| Compound | System | Theory | Remark | Result |
|---|---|---|---|---|
| the reaction Si3H8* → SiH3SiH2SiH2* + H* on Si-terminated NbSi2(10-12) precovered with 5.2 I per nm² | 1.53 nm² cell | rev-vdW-DF2 | not checked against measurements; an adsorbed state may be short-lived; the layer rearranges into a higher form than its reference, and a lower one may exist | energy of reaction with all species adsorbed separately -0.61 eV |
| step CH$_3$NH$_2$* → CH$_3$* + NH$_2$* on the θ phase of CuAl$_2$, (101) facet, Al/Cu-terminated | - | optB88-vdW//rev-vdW-DF2 | not checked against measurements | energy of reaction with all species adsorbed separately -0.72 eV |
| monoclinic HfO$_2$($\bar{1}$11) surface, hydroxylated to 2.3 terminal OH nm⁻² and 2.3 bridging OH nm⁻², with 2.3 H$_2$O nm⁻² | reaction O-H* + AlMe2(OiPr) → O-AlMe(OiPr)* + CH4 (first ligand exchange), 1.31 nm² surface cell | RPBE//r2SCAN+rVV10 | not checked against measurements | reaction energy from separated reactants to separated products -2.36 eV; reaction energy at the most stable site found, from separated reactants to separated products -2.32 eV; reaction energy to the adsorbed product state, referenced to the separated reactants, before desorption -2.21 eV; desorption energy of the volatile product -0.16 eV |
| the reaction cyclo[CH2CH2CH2CH2CH2CH]* → cyclo[CH2CH2CH2CH2CHCH]* + H* on Al/Ru-terminated RuAl(110) | - | rev-vdW-DF2 | not checked against measurements | energy of reaction with all species adsorbed separately -0.52 eV |
| reaction RuO(cymene)* → RuO* + cymene* on Ru(10-11) | cymene: p-cymene | r2SCAN+rVV10//rev-vdW-DF2 | this method puts whole depositions too far uphill; an adsorbate's ring lies on the surface, and has nearly left its metal | energy of reaction with all species adsorbed separately -0.36 eV |
| SiI$_2$(ads) → SiI(ads) + I(ads) on CoSi$_2$(110) with mixed Co/Si termination | - | r2SCAN+rVV10//rev-vdW-DF2 | not checked against measurements; an adsorbate has partly split | energy of reaction with all species adsorbed separately -0.93 eV |
| surface reaction PH$_2$* → PH* + H* over η2-CuAl(001) (Al/Cu termination, b < c < a setting) | - | RPBE//rev-vdW-DF2 | not checked against measurements | energy of reaction with all species adsorbed separately 0.00 eV |
| reaction H2* → 2 H* on Si-terminated MnP-type RhSi(011) (axes b < a < c) precovered with 18.9 F per nm² | surface cell area 1.58 nm² | r2SCAN+rVV10//rev-vdW-DF2 | not checked against measurements; the surface itself rearranges; the layer rearranges into a lower form than its reference; an adsorbed state may be short-lived; the layer has a lower arrangement that the search missed; may include a further rebuilding of the surface | energy of reaction with all species adsorbed separately 2.78 eV |
| dried amorphous SiO2, with strained, exposed Si and 1.4 free OH per nm² | reaction O-H* + WF6 → O-WF5* + HF (first ligand exchange), 1.45 nm² supercell | r2SCAN+rVV10 | not checked against measurements; one patch of a glass that a learned potential made | reaction energy from separated reactants to separated products -0.25 eV; ΔE$_{rxn}$ from separated reactants to products still adsorbed on the surface -0.79 eV; energy of desorption of the volatile reaction product 0.54 eV |
| bare rutile GeO2(110) | etch step *GeBr + HBr(g) → *GeBr-Br + H (on 1 O) (HBr splitting its H-Br bond; once the site has reacted with 1 HBr), 1.07 nm² cell | r2SCAN+rVV10 | not checked against measurements; other bonds change too; sensitive to the slab's thickness | ΔE$_{rxn}$ from isolated reactants to product -1.51 eV |
| H/Si(100)-(2×1) with one H at each end of every dimer | reaction Si-H* + SiH2(NMe2)2 → Si-SiH2(NMe2)* + HNMe2 (ligand exchange on a hydrogen-ended surface), 1.18 nm² supercell | HSE06-D3(BJ)//r2SCAN+rVV10 with a ωB97M-V cluster correction | not checked against measurements; the by-product is still bonded | ΔE$_{rxn}$ from separated reactants to products still adsorbed on the surface 0.46 eV |
| amorphous-phase AlN | reaction Al-N + H2S → Al-SH + H-N of one molecule with one Al-N bond, at one 1.81 Å bond picked for a low transition state and for a low product, with the attacked Al bonded to 4 N, and the leaving N to 4 Al at angles of 86°, 109° and 126° to the bond | r2SCAN+rVV10 | this method missed its lab check on reaction energies; a learned potential made the glass; other bonds change too; the search is unsure in glasses with a metal; the attacked bond doesn't fully break | E(product) − E(empty glass) − E(free molecule) 0.27 eV |
| decomposition of surface-bound PF$_2$O to surface-bound PFO and fluorine adatom on Co(0001) | - | rev-vdW-DF2 | not checked against measurements | energy of reaction with all species adsorbed separately 0.30 eV |
| the reaction Al(C2H5)(Cp)* → Al(C2H5)* + (Cp)* on Al-terminated Ni2Al3(10-11) | - | rev-vdW-DF2 | this method puts whole depositions too far uphill; an adsorbate's ring lies on the surface, and has nearly left its metal | energy of reaction with all species adsorbed separately -0.61 eV |
| the reaction Al(CH3CH(CH2)CH3)2* → Al(CH3CH(CH2)CH3)* + CH3CH(CH2)CH3* on Al-terminated D023-ZrAl3(110) | - | RPBE//rev-vdW-DF2 | this method puts whole depositions too far uphill | energy of reaction with all species adsorbed separately -0.32 eV |
| cleavage of hydrogen from surface-bound AlHI$_2$, with AlI$_2$ and H both staying adsorbed, on NiAl(100) terminated by aluminum | - | RPBE//rev-vdW-DF2 | this method puts whole depositions too far uphill; an adsorbate has partly split | energy of reaction with all species adsorbed separately -0.07 eV |
| a-SiO$_2$ (1 OH per 6 Si, Si$_{36}$O$_{75}$H$_6$ supercell) | reaction Si-OH + CH3OH → Si-OCH3 + H2O of one molecule with one Si-OH bond, reaction at Si in 4-fold O coordination, cleaving a representative 1.61 Å bond to O that links 1 H and 1 Si at an angle of 123° | rev-vdW-DF2 on r2SCAN+rVV10 geometries | the same calculation in r2SCAN+rVV10 missed its lab check on reaction energies; the glass is a bond-switching model | overall reaction energy from the separated molecule and glass to the reacted glass and gaseous by-product (negative if exothermic) 0.10 eV |
| organosilicate glass (SiCOH) with 25% of the bridging O atoms replaced by CH$_2$ (Si$_{32}$C$_{16}$O$_{48}$H$_{32}$ supercell) | reaction Si-O + CH3OH → Si-OCH3 + H-O of one molecule with one Si-O bond, site selected as typical, Si–O distance 1.62 Å, first shell of 3 O and 1 C for the attacked Si and 2 Si for the leaving O, Si–O–Si = 143° | PBE0-D3(BJ) on r2SCAN+rVV10 geometries | the same calculation in r2SCAN+rVV10 missed its lab check on reaction energies; the glass is a bond-switching model; other bonds change too | E(product) − E(empty glass) − E(free molecule) 1.19 eV |
| reaction MoH2(cyclo[CCHCHCHCH])(Cp)* → MoH2(Cp)* + cyclo[CCHCHCHCH]* on Mo/Si-terminated tetragonal MoSi2(110) | - | rev-vdW-DF2 | this method puts whole depositions too far uphill; an adsorbate's ring lies on the surface, and has nearly left its metal | energy of reaction with all species adsorbed separately 0.48 eV |
| amorphous-phase Hf$_2$Si$_2$O$_5$N$_2$ | reaction Si-N + HBr → Si-Br + H-N of one molecule with one Si-N bond, at one 1.75 Å bond picked for a low transition state and as typical, with the attacked Si bonded to 2 O and 2 N, and the leaving N to 3 Si at angles of 110° and 120° to the bond | rev-vdW-DF2 on r2SCAN+rVV10 geometries | the same calculation in r2SCAN+rVV10 missed its lab check on reaction energies; a learned potential made the glass; other bonds change too; the search is unsure in glasses with a metal; the attacked bond doesn't fully break | E(product) − E(empty glass) − E(free molecule) 1.01 eV |
| splitting of surface-bound SiH$_3$CH$_3$ into surface-bound SiH$_2$CH$_3$ and one hydrogen adatom on the nickel/silicon-terminated (010) face of NiSi (b the shortest axis, c the longest) | - | r2SCAN+rVV10//rev-vdW-DF2 | not checked against measurements; a bond is so stretched that an adsorbate may be little more than its pieces | energy of reaction with all species adsorbed separately -0.97 eV |
| the reaction CH3CH2CH3* → CH3CHCH3* + H* on Si/Ti-terminated Ti5Si3(0001) | - | r2SCAN+rVV10//rev-vdW-DF2 | not checked against measurements; run without spin, with rev-vdW-DF2's change with spin added; the program warned about an electronic state | energy of reaction with all species adsorbed separately -1.88 eV |
| reaction of adsorbed SiH$_4$ with adsorbed F to form adsorbed SiH$_3$ and HF on the Si-terminated (210) surface of HfSi (lattice constants b < c < a) | - | rev-vdW-DF2 | not checked against measurements | energy of reaction with all species adsorbed separately 1.33 eV |
| the reaction SiHI3* → SiHI2* + I* on Ni-terminated δ-Ni2Si(100) (axes b < a < c) precovered with 15.3 Si per nm² | 1.05 nm² cell | rev-vdW-DF2 | not checked against measurements | energy of reaction with all species adsorbed separately -1.13 eV |
| clean (110) surface of GaP | etch step (*P)2(*PF)GaF → the surface without it + GaF(g) (GaF leaving; once the site has reacted with 1 F2), 1.25 nm² surface cell | RPBE//r2SCAN+rVV10 | not checked against measurements | E$_{rxn}$ to the isolated products 1.86 eV; energy to desorb the gaseous product 0.47 eV |
| the reaction SiOC(CF3)(CHC(CF3)(O))* → hfac* + Si* on Ir(100) | hfac: hexafluoroacetylacetonate | rev-vdW-DF2 | not checked against measurements | energy of reaction with all species adsorbed separately -0.55 eV |
| the reaction Hf(NH2)Cp2Cl2* → HfCp2Cl2* + NH2* on Hf/N-terminated HfN(100) | - | rev-vdW-DF2 | this method puts whole depositions too far uphill; an adsorbate's ring lies on the surface, and has nearly left its metal | energy of reaction with all species adsorbed separately 0.77 eV |
| CH$_3$C(C)NH(a) → CH$_3$CNH(a) + C(a) on the platinum (111) surface | - | r2SCAN+rVV10//rev-vdW-DF2 | not checked against measurements | energy of reaction with all species adsorbed separately -0.35 eV |
| the reaction CH3CH2I* → C2H5* + I* on Rh(111) precovered with 5.0 I per nm² | 1.01 nm² cell | optB88-vdW//rev-vdW-DF2 | not checked against measurements | energy of reaction with all species adsorbed separately -0.35 eV |
| the reaction SiI2CH3* → SiICH3* + I* on Sc/Si-terminated ScSi(010) (axes c < a < b) | - | optB88-vdW//rev-vdW-DF2 | not checked against measurements | energy of reaction with all species adsorbed separately 0.73 eV |
| the reaction RuCl* → Ru* + Cl* on Ru/Si-terminated CsCl-type RuSi(110) precovered with 14.4 Si per nm² | 0.97 nm² cell | rev-vdW-DF2 | this method puts whole depositions too far uphill; an adsorbed state may be short-lived; the surface itself rearranges | energy of reaction with all species adsorbed separately -0.29 eV |
| the reaction Mo(NH2)Cl5* → MoCl5* + NH2* on Mo/N-terminated β-Mo2N(001) | - | rev-vdW-DF2 | this method puts whole depositions too far uphill | energy of reaction with all species adsorbed separately -2.37 eV |